Computed values

calcium ferrite-type magnesium aluminum oxide (space group Pnma), hole carriers by HSE06 with spin–orbit coupling => Seebeck coefficient at 600 K and a carrier concentration of 1e+18 cm⁻³ 816 uV/K, Seebeck coefficient at 600 K and a carrier concentration of 1e+19 cm⁻³ 618 uV/K, Seebeck coefficient at 600 K and a carrier concentration of 1e+20 cm⁻³ 420 uV/K, Seebeck coefficient at 600 K and a carrier concentration of 1e+21 cm⁻³ 223 uV/K
AgInGeSe4 (space group I-4), hole carriers by r2SCAN with spin–orbit coupling => Seebeck coefficient at 600 K and a carrier concentration of 1e+18 cm⁻³ 707 uV/K, Seebeck coefficient at 600 K and a carrier concentration of 1e+19 cm⁻³ 509 uV/K, Seebeck coefficient at 600 K and a carrier concentration of 1e+20 cm⁻³ 316 uV/K, Seebeck coefficient at 600 K and a carrier concentration of 1e+21 cm⁻³ 148 uV/K